DFT results

r2SCAN gives Ru5PtGa6 (space group Immm) a plasma frequency of 5.35 eV, a rms Fermi velocity of 5.61 ×10⁵ m/s, a resistivity times mean free path of 11.0 ×10⁻¹⁶ Ω m², a lowest plasma frequency of 5.01 eV, a highest plasma frequency of 5.77 eV and a resistivity times mean free path along best axis of 9.95 ×10⁻¹⁶ Ω m².
r2SCAN predicts that YMg7Cu5 (space group Imm2) has a plasma frequency of 4.08 eV, a rms Fermi velocity of 5.03 ×10⁵ m/s, a resistivity times mean free path of 16.2 ×10⁻¹⁶ Ω m², a lowest plasma frequency of 3.74 eV, a highest plasma frequency of 4.41 eV and a resistivity times mean free path along best axis of 13.6 ×10⁻¹⁶ Ω m².
r2SCAN predicts that Ti4ZnC2 (space group Cmcm, #63) has a plasma frequency of 3.12 eV, a rms Fermi velocity of 3.16 ×10⁵ m/s, a resistivity times mean free path of 16.7 ×10⁻¹⁶ Ω m², a lowest plasma frequency of 2.30 eV, a highest plasma frequency of 4.25 eV and a resistivity times mean free path along best axis of 9.39 ×10⁻¹⁶ Ω m².
r2SCAN gives Y6In5Ga (space group Cmmm, #65) a plasma frequency of 3.51 eV, a rms Fermi velocity of 5.17 ×10⁵ m/s, a resistivity times mean free path of 23.2 ×10⁻¹⁶ Ω m², a lowest plasma frequency of 3.38 eV, a highest plasma frequency of 3.61 eV and a resistivity times mean free path along best axis of 21.9 ×10⁻¹⁶ Ω m².
r2SCAN predicts that ordered SrAu2In0.5Ga1.5 (space group P-4m2, #115) has a plasma frequency of 5.11 eV, a rms Fermi velocity of 7.47 ×10⁵ m/s, a resistivity times mean free path of 14.6 ×10⁻¹⁶ Ω m², a lowest plasma frequency of 3.55 eV, a highest plasma frequency of 5.73 eV and a resistivity times mean free path along best axis of 11.4 ×10⁻¹⁶ Ω m².
r2SCAN predicts that VFe2Co (space group P4/mmm, #123) has a plasma frequency of 4.84 eV, a rms Fermi velocity of 3.31 ×10⁵ m/s, a resistivity times mean free path of 7.70 ×10⁻¹⁶ Ω m², a lowest plasma frequency of 4.30 eV, a highest plasma frequency of 5.09 eV and a resistivity times mean free path along best axis of 7.24 ×10⁻¹⁶ Ω m².
r2SCAN predicts that Zr3PtAl3Si2 (space group P-62m, #189) has a plasma frequency of 3.17 eV, a rms Fermi velocity of 3.18 ×10⁵ m/s, a resistivity times mean free path of 18.2 ×10⁻¹⁶ Ω m², a lowest plasma frequency of 2.50 eV, a highest plasma frequency of 3.46 eV and a resistivity times mean free path along best axis of 16.3 ×10⁻¹⁶ Ω m².
r2SCAN predicts that Ba4Mg3In (space group P4/mmm, #123) has a plasma frequency of 3.20 eV, a rms Fermi velocity of 4.59 ×10⁵ m/s, a resistivity times mean free path of 22.9 ×10⁻¹⁶ Ω m², a lowest plasma frequency of 2.62 eV, a highest plasma frequency of 3.46 eV and a resistivity times mean free path along best axis of 19.7 ×10⁻¹⁶ Ω m².
r2SCAN predicts that Y2CuB2 (space group Cmmm, #65) has a plasma frequency of 4.98 eV, a rms Fermi velocity of 4.96 ×10⁵ m/s, a resistivity times mean free path of 10.6 ×10⁻¹⁶ Ω m², a lowest plasma frequency of 3.95 eV, a highest plasma frequency of 6.18 eV and a resistivity times mean free path along best axis of 7.06 ×10⁻¹⁶ Ω m².
r²SCAN+rVV10 gives Gd2CoSiI2 (space group P3m1, #156) a plasma frequency of 2.06 eV, a rms Fermi velocity of 3.93 ×10⁵ m/s, a resistivity times mean free path of 49.3 ×10⁻¹⁶ Ω m², a lowest plasma frequency of 0.09 eV, a highest plasma frequency of 2.52 eV and a resistivity times mean free path along best axis of 32.9 ×10⁻¹⁶ Ω m².
r2SCAN predicts that MnFe5Co6 (space group Immm) has a plasma frequency of 5.71 eV, a rms Fermi velocity of 8.79 ×10⁵ m/s, a resistivity times mean free path of 14.3 ×10⁻¹⁶ Ω m², a lowest plasma frequency of 5.55 eV, a highest plasma frequency of 5.80 eV and a resistivity times mean free path along best axis of 14.0 ×10⁻¹⁶ Ω m².
r2SCAN gives Ta2IrAu (space group P4/mmm, #123) a plasma frequency of 6.26 eV, a rms Fermi velocity of 5.92 ×10⁵ m/s, a resistivity times mean free path of 7.82 ×10⁻¹⁶ Ω m², a lowest plasma frequency of 4.54 eV, a highest plasma frequency of 6.96 eV and a resistivity times mean free path along best axis of 6.27 ×10⁻¹⁶ Ω m².
r2SCAN gives Mg2Pd2Au7 (space group Immm) a plasma frequency of 5.12 eV, a rms Fermi velocity of 8.48 ×10⁵ m/s, a resistivity times mean free path of 16.9 ×10⁻¹⁶ Ω m², a lowest plasma frequency of 4.53 eV, a highest plasma frequency of 5.81 eV and a resistivity times mean free path along best axis of 13.1 ×10⁻¹⁶ Ω m².
r2SCAN gives Y2ScAs2 (space group P4/mbm, #127) a plasma frequency of 2.20 eV, a rms Fermi velocity of 2.41 ×10⁵ m/s, a resistivity times mean free path of 28.2 ×10⁻¹⁶ Ω m², a lowest plasma frequency of 2.12 eV, a highest plasma frequency of 2.24 eV and a resistivity times mean free path along best axis of 26.9 ×10⁻¹⁶ Ω m².
As measured, Rb (Im-3m) has a plasma energy of 3.65 eV (from optical plasma edge, core polarisation neglected). r2SCAN predicts that rubidium (space group I41/amd, #141) has a plasma frequency of 3.71 eV, a rms Fermi velocity of 7.66 ×10⁵ m/s, a resistivity times mean free path of 28.0 ×10⁻¹⁶ Ω m², a lowest plasma frequency of 3.62 eV, a highest plasma frequency of 3.88 eV and a resistivity times mean free path along best axis of 26.4 ×10⁻¹⁶ Ω m².
r2SCAN gives AgInGaBi (space group F-43m, #216) a plasma frequency of 4.38 eV, a rms Fermi velocity of 9.14 ×10⁵ m/s and a resistivity times mean free path of 25.7 ×10⁻¹⁶ Ω m².
r2SCAN predicts that Y3Au4Sn2Si2 (space group Immm, #71) has a plasma frequency of 2.70 eV, a rms Fermi velocity of 4.71 ×10⁵ m/s, a resistivity times mean free path of 37.2 ×10⁻¹⁶ Ω m², a lowest plasma frequency of 1.74 eV, a highest plasma frequency of 3.93 eV and a resistivity times mean free path along best axis of 19.7 ×10⁻¹⁶ Ω m².
r2SCAN gives Co21In2B6 (space group Fm-3m, #225) a plasma frequency of 2.94 eV, a rms Fermi velocity of 2.00 ×10⁵ m/s, a resistivity times mean free path of 15.1 ×10⁻¹⁶ Ω m² and a spin polarisation of current of 62 %.
r2SCAN predicts that cubic perovskite CsYbF3 has a plasma frequency of 0.87 eV, a rms Fermi velocity of 1.53 ×10⁵ m/s and a resistivity times mean free path of 224 ×10⁻¹⁶ Ω m².
r2SCAN gives Nb12PdGa3 (space group Pmmm, #47) a plasma frequency of 2.89 eV, a rms Fermi velocity of 2.03 ×10⁵ m/s, a resistivity times mean free path of 13.3 ×10⁻¹⁶ Ω m², a lowest plasma frequency of 2.37 eV, a highest plasma frequency of 3.22 eV and a resistivity times mean free path along best axis of 11.0 ×10⁻¹⁶ Ω m².
r2SCAN predicts that LaZn3Al (space group Cmme, #67) has a plasma frequency of 4.71 eV, a rms Fermi velocity of 5.89 ×10⁵ m/s, a resistivity times mean free path of 14.5 ×10⁻¹⁶ Ω m², a lowest plasma frequency of 4.41 eV, a highest plasma frequency of 5.00 eV and a resistivity times mean free path along best axis of 13.7 ×10⁻¹⁶ Ω m².
r2SCAN gives Y2Ta4In3C3 (space group C2/c, #15) a plasma frequency of 2.29 eV, a rms Fermi velocity of 3.01 ×10⁵ m/s, a resistivity times mean free path of 30.1 ×10⁻¹⁶ Ω m², a lowest plasma frequency of 1.64 eV, a highest plasma frequency of 2.72 eV and a resistivity times mean free path along best axis of 22.0 ×10⁻¹⁶ Ω m².
r2SCAN gives MnPt3Cu (space group Cmcm, #63) a plasma frequency of 4.44 eV, a rms Fermi velocity of 4.81 ×10⁵ m/s, a resistivity times mean free path of 13.1 ×10⁻¹⁶ Ω m², a lowest plasma frequency of 3.57 eV, a highest plasma frequency of 5.00 eV and a resistivity times mean free path along best axis of 10.8 ×10⁻¹⁶ Ω m².
r2SCAN predicts that La2Rh8As (space group Amm2, #38) has a plasma frequency of 3.11 eV, a rms Fermi velocity of 2.58 ×10⁵ m/s, a resistivity times mean free path of 14.4 ×10⁻¹⁶ Ω m², a lowest plasma frequency of 2.86 eV, a highest plasma frequency of 3.42 eV and a resistivity times mean free path along best axis of 12.8 ×10⁻¹⁶ Ω m².